Computed values

When a neutral sulfur vacancy defect (Vac_S) (site 3 of 7) in ordered Hf0.75Zr0.25S1.75Se0.25 [#156] (36-atom simulation cell) is calculated with r2SCAN+D3(BJ) (remark: doubtful: the moment doesn't fit the electron count, so bands are partly filled on this k-mesh), the cell spin magnetic moment is 1.809 μ_B and the highest spin moment of any atom is 0.304 μ_B.

When the (11-20) surface of RbNaPb2As2 [P3m1] (8.5 Å film) is calculated with HSE06, the theoretical direct band gap is 0.728 eV.